* Pb4AtI7 in Cm: rVV10 bulk modulus K 17 GPa